Computed values

When MgNiB (Pnma) (wavelength: 250, thickness: 10) is calculated with PBEsol, the least plasma energy over polarisations is 2.88 eV, the ratio of the second-greatest to the greatest of the three principal plasma energies is 0.74, the reflectance at 250 nm is 51 %, the plasmonic quality −ε1/ε2 at 250 nm is 0.62, the lightness L* is 80 and the redness a* is -1.
We ran r2SCAN+rVV10 on TlCu3Te3 (Immm) and found that its volume is 25 Å³ per atom.
We ran r2SCAN on L21 LaCu2In and found that its calculated band gap is 0.0 eV.
When Zr2GaAl5 (Immm) is calculated with r2SCAN, the volume is 17 Å³ per atom.